## Ge2 Sc7 Te2 in Imm2
DFT (r2SCAN) results
maximum spin moment within an atomic sphere: 0.41 Bohr magnetons

## Ba2PdGe in Amm2
DFT (r2SCAN) results
nearest-neighbour Pd–Ge distance: 2.54 Å
nearest-neighbour Ba–Ge distance: 3.27 Å
nearest-neighbour Ba–Pd distance: 3.28 Å

## Cu1 I4 In1 in I-4
r²SCAN+rVV10 results
electron eff. mass (ab plane): 0.39 mₑ
electron m* (∥ c): 0.79 mₑ

## Ga1 Mn2 O6 Zn1 in P1
r²SCAN+U results
total magnetic moment per atom: 0.70 μB/atom

## Br9 C2 Pr5 in P21/c
hybrid DFT (HSE06) results
remark: 4f levels left out
theoretical band gap: 2.14 eV

## GdCo2CmO6 in Pmc21, 155Gd Mössbauer spectrum
DFT (r2SCAN) results
δ(Gd) relative to the SmPd3 source: 0.55 mm/s
Gd Mössbauer quadrupole coupling constant e²qQ: -5.63 mm/s
EFG V_zz (Gd): -12.8 ×10²¹ V/m²
η_Q(Gd): 0.29

## skutterudite LaCo4Sb12
DFT (r2SCAN) results
La 5d projected DOS at the Fermi level (states/eV per La atom): 0.58
La 4f projected DOS at the Fermi level (states/eV per La atom): 0.11
Co 3d projected DOS at the Fermi level (states/eV per Co atom): 0.45
Sb 5s projected DOS at the Fermi level (states/eV per Sb atom): 0.062
Sb 5p projected DOS at the Fermi level (states/eV per Sb atom): 0.22

## Fe1 N2 in Pnnm
DFT (r2SCAN) results
average QTAIM charge of Fe: 1.42 e
average QTAIM charge of N: -0.71 e